DFT results

We ran MACE-MPA-0 (machine-learned potential) on the (11-20) surface of LuScO3 (space group P3m1) (6.9 Å film) and found that its specific surface energy is 1.33 J/m^2.
We ran PBE+D3(BJ) on neutral V_Cl in ZrPCl (space group P3m1) (+0.8% biaxial strain in the (0001) plane, 27-atom supercell) and found that its mean radial displacement of the defect's first coordination shell (positive outward) is 0.095 angstrom and its displacement d_max of the most displaced host atom is 0.114 angstrom.
We ran DFT (PBEsol) on In2Ga2SbAsBi2 (space group R3m) and found that its E_form is 0.03 eV/atom.
We ran DFT (PBEsol) on N_O (next to 1 Hf and 2 Sn) in HfSnO4 (hafnium tin oxide) (space group Cmmm) (1 of 16 replaced) and found that its net magnetic moment of the simulation cell (spin only) is 1 Bohr magnetons.